First-principles data

Within r2SCAN+rVV10, SrAl2Te4 [#87] is found to have a hole mass (in the ab plane) of 1.2 m_e and a hole mass (along c) of 0.24 m_e.
TaPdAl [I4mm] was studied in DFT (r2SCAN), where its interband ε2 (3 eV) equals 15 and its interband ε2 (5 eV) equals 12.
Within DFT (r2SCAN), Sr3Cu4Ga2 [C2/m] is found to have an absorption of a small sphere in water (400 to 700 nm) of 31 μm²/μm³ and an absorption of a small sphere in water (700 to 1350 nm) of 5.0 μm²/μm³.
Within DFT (r2SCAN), Ca5Sn3 [#140] (remark: metallic, and in good metals electrons carry most of the heat) is found to have a bulk over shear modulus of 1.38, a longitudinal sound speed of 4.35 km/s, a transverse sound speed of 2.64 km/s, a mean sound speed of 2.92 km/s, a Debye temperature of 274 K and a minimum lattice thermal conductivity of 0.53 W/(m K).
La2MgP2 [P4/mbm] was studied in DFT (r2SCAN), where its elastic constant (C11) equals 111 GPa, its elastic constant (C12) equals 37.9 GPa, its elastic constant (C13) equals 48.2 GPa, its elastic constant (C33) equals 148 GPa, its elastic constant (C44) equals 51.6 GPa and its elastic constant (C66) equals 43.6 GPa.
K3Sc2NpS6 [#12] was studied in r2SCAN shifted to the HSE06 gap, where its theoretical onset above band gap equals 0.05 eV, its onset of direct absorption at 10 per μm equals 2.27 eV, its direct absorption at 589 nm equals 4.8 per μm and its efficiency of an ideal solar cell 0.5 μm thick by direct absorption equals 23.9 %.
Within r2SCAN+rVV10, CsScV2S7 [#5] is found to have an electron density of states mass of 3.2 m_e, an effective density of conduction states at 300 K of 1.4e+20 per cm³, a distance to the next conduction band of 0.08 eV, a hole mass of 2.0 m_e, a hole density of states mass of 1.9 m_e and an effective density of valence states at 300 K of 6.6e+19 per cm³.
Within DFT (r2SCAN), MnRhSi [#189] is found to have a colour CIELAB (L*) of 73, a colour CIELAB (a*) of 3, a colour CIELAB (b*) of -3 and a colour CIELAB (C*) of 4.
La2MnNi9 [#65] was studied in DFT (r2SCAN), where its magnetic moment equals 0.5 μB per atom.
The 193Ir Mössbauer spectrum of VMn3Ir12 [#123] was studied in DFT (r2SCAN), where its mean isomer shift against Ir metal equals 0.52 mm/s.
Within DFT (r2SCAN), La4CoNi3 [#25] is found to have a shear modulus of 12.3 GPa, a Young's modulus of 34.2 GPa, a Poisson ratio of 0.39, a density of 7.24 g/cm³, a hydrostatic bulk modulus of 47.8 GPa and a universal anisotropy index of 2.8.
LiAgSe [Pmn21] was studied in DFT (r2SCAN), where its electron effective mass equals 0.23 electron masses.
TlPu2F8 [#12] was studied in DFT (r2SCAN), where its formation energy equals -3.7 eV per atom.
Cu8Ga2Si [#12] was studied in DFT (r2SCAN), where its formation energy equals -0.1 eV per atom.
Within r2SCAN+U, Cs2ScV3F12 [R-3m] is found to have a quadrupole coupling size (Sc) of 4.44 MHz, a highest NQR line (Sc) of 0.951 MHz, a field gradient Vzz (V) of -1.34 ×10²¹ V/m², a field gradient's asymmetry (V) of 0.96, a quadrupole coupling size (V) of 1.68 MHz and a highest NQR line (V) of 0.325 MHz.
Within DFT (r2SCAN), ScZrRh [Cmcm] is found to have an absorption of a small sphere in water (400 to 700 nm) of 17 μm²/μm³ and an absorption of a small sphere in water (700 to 1350 nm) of 4.3 μm²/μm³.